Simulation summary

crystal	symmetry	case	theory	remark	result
hydroxylated wurtzite ZnO(10-10), with 3.0 terminal OH, 3.0 bridging OH and 3.0 H2O per nm²	-	Al atom (in AlCl2; bonded to 2 Cl, and to 2 O of the surface) of the adsorbed product of the step O-H* + AlCl3 → O-AlCl2* + HCl, coverage 0.75 per nm²	r²SCAN on r²SCAN+rVV10 geometries	the product may have lower forms	ground-state QTAIM charge of Al 2.43 e; Al Bader charge (core-hole state, incl. hole charge) 2.75 e; ΔN$_{Bader}$ of the adsorbate (core-hole state minus ground state, overestimates charge transfer) 0.33
monoclinic HfO$_{2}$	-	complex formed by an aluminum-on-hafnium substitution and a lanthanum-on-hafnium substitution (AlHf–LaHf), charge -2, atom: Al with 6 O at 1.83 to 2.15 Å, part of the defect	DFT-r2SCAN	-	Al Bader charge q (ground state) 2.52 e
bare Al(111)	-	surface Al atom (bonded to 9 Al, and to Co of the adsorbate; 0.2 Å above the adsorbate-free surface's top heavy atom; one of 3 alike) beside intact adsorbed CoCp(CO)2, coverage 0.91 per nm²	r²SCAN on r²SCAN+rVV10 geometries	partly dissociated, with a bond stretched by over 18%	ground-state QTAIM charge of Al 0.56 e; Al Bader charge (core-hole state, incl. hole charge) -1.01 e; range (max − min) of Al 2p3/2 shifts over like atoms in the initial-state approximation 0.14 eV
alpha-Al2O3	R-3c	C on O's site next to Ga on Al's site, charge +2, atom: Al with 5 O at 1.78 to 2.02 Å and 1 C at 2.05 Å, 2.0 Å from the defect	DFT-r2SCAN	-	Al Bader charge q (ground state) 2.49 e; defect-induced change in the Bader charge on aluminum -0.03 e
extra aluminum atom in a borosilicate glass with four B to 15 Si atoms	-	charge +1, mean over cells	DFT-r2SCAN	the glass is a bond-switching model	atoms-in-molecules charge of Al at the migration TS 1.85 e; deformation energy of the glass at the diffusion transition state 5.26 eV
AlN(0001) with 3/4 ML of F (1 ML = one per top-layer Al atom)	-	surface Al atom (bonded to 3 N, and to F of the adsorbate; 1.7 Å below the adsorbate-free surface's top heavy atom) beside reacted CF2 (split into C (on Al and N) and 2 × F (on Al)), coverage 1.00 per nm²	r²SCAN on r²SCAN+rVV10 geometries	the slab has an unscreened polarization field; other products may be lower	ground-state QTAIM charge of Al 2.44 e; Al Bader charge (core-hole state, incl. hole charge) 2.79 e
clean (111) surface of rhodium	-	Al atom (bonded to 3 N, and to 3 Rh of the surface) of intact adsorbed Al(NMe2)3, coverage 1.01 per nm²	r²SCAN on r²SCAN+rVV10 geometries	-	ground-state QTAIM charge of Al 2.34 e; Al Bader charge (core-hole state, incl. hole charge) 2.16 e; ΔN$_{Bader}$ of the adsorbate (core-hole state minus ground state, overestimates charge transfer) 1.08
amorphous Al2O3 between Mo(110) electrodes	-	Al atom (bonded to 3 O at 1.79 to 1.91 Å and 2 Mo at 2.66 to 2.97 Å; 2.3 Å into the amorphous Al2O3 from the electrode's outer plane) in a stack	DFT-r2SCAN	one small model of the interface; the stack has a lower, rebuilt form	ground-state QTAIM charge of Al 1.89 e; electron gain on the core-hole atom in bands within about 1 eV of the Fermi level 0.05
TaN	P-62m	Al migration by the interstitial mechanism	DFT-r2SCAN	-	Bader charge on Al at the saddle point 1.88 e; transition-state aluminum magnetic moment 0.01 μB; transition-state relaxation volume 14.2 Å^3; minimum Al-N distance at the transition state 1.94 Å; minimum Al-Ta distance at the transition state 2.26 Å